First-principles data

Within transition-state theory on rev-vdW-DF2//r2SCAN+rVV10, W(CO)6 adsorbed on amorphous Al2O3 surface with an OH density of 7.2 nm⁻² (surface cell area 1.11 nm², p = 10 Pa) (remark: not checked against measurements; includes a surface proton's move; one patch of a glass that a learned potential made; the slab has a lower form) is found to have a log10(equilibrium coverage) of the molecularly adsorbed species at 250 °C, as a fraction of sites and with reactions neglected of -8.4.
Hf(NO3)4 adsorbed on clean TiN (100) facet (surface cell area 1.16 nm², p = 10 Pa) was studied in transition-state theory on optB88-vdW//r2SCAN+rVV10 (remark: not checked against measurements; a lower, reacted state exists; the adsorbed molecule has a nearly broken bond), where its log10(equilibrium coverage) of the molecularly adsorbed species at 250 °C, as a fraction of sites and with reactions neglected equals 0.0.
Within transition-state theory on rev-vdW-DF2//r2SCAN+rVV10, MoOCl4 adsorbed on amorphous TiO2 with 4.1 OH per nm² (1.46 nm² cell, gas at 10 Pa) (remark: not checked against measurements; one patch of a glass that a learned potential made) is found to have a log10(equilibrium coverage) of the molecularly adsorbed species at 250 °C, as a fraction of sites and with reactions neglected of -5.4.
Within transition-state theory on rev-vdW-DF2//r2SCAN+rVV10, RuO4 adsorbed on amorphous Si3N4, surface groups: 4.3 NH2/nm² + 4.3 NH/nm² (surface cell area 1.16 nm², p = 10 Pa) (remark: not checked against measurements; an electron probably moves on adsorption; its electronic state is in doubt; one patch of a glass that a learned potential made; the slab has a lower form) is found to have a log10(equilibrium coverage) of the molecularly adsorbed species at 250 °C, as a fraction of sites and with reactions neglected of -7.9.
Within transition-state theory on optB88-vdW//r2SCAN+rVV10, SiH2I2 adsorbed on a full inhibitor layer of aniline (bound by aniline → C6H6N* + ½ H2; 5.4 per nm²) on clean (111) surface of copper (surface cell area 1.48 nm², p = 10 Pa) (remark: not checked against measurements; with estimated vibrations) is found to have a log10(equilibrium coverage) of the molecularly adsorbed species at 400 °C, as a fraction of sites and with reactions neglected of -10.6.
Within transition-state theory on optB88-vdW//r2SCAN+rVV10, tetrakis(dimethylamido)hafnium adsorbed on a full inhibitor layer of 3-hexyne (bound by hexyne → C6H9* + ½ H2; 3.0 per nm²), less one molecule per cell, on clean (111) surface of platinum (surface cell area 1.67 nm², p = 10 Pa) (remark: not checked against measurements; with estimated vibrations) is found to have a log10(equilibrium coverage) of the molecularly adsorbed species at 250 °C, as a fraction of sites and with reactions neglected of -4.2.
Si2H6 adsorbed on Si0.5Ge0.5(100)-p(2×2) (bare surface, buckled dimers) (surface cell area 1.22 nm², p = 10 Pa) was studied in transition-state theory on r2SCAN+rVV10 (remark: not checked against measurements; one random arrangement of the alloy), where its log10(equilibrium coverage) of the molecularly adsorbed species at 250 °C, as a fraction of sites and with reactions neglected equals -6.2.
(cyclopentadienyl)tris(dimethylamido)hafnium adsorbed on a full inhibitor layer of aniline (bound by aniline → C6H6N* + ½ H2; 2.0 per nm²), less one molecule per cell, on bare W(110) (1.48 nm² cell, gas at 10 Pa) was studied in transition-state theory on rev-vdW-DF2//r2SCAN+rVV10 (remark: not checked against measurements; with estimated vibrations), where its log10(equilibrium coverage) of the molecularly adsorbed species at 250 °C, as a fraction of sites and with reactions neglected equals -0.7.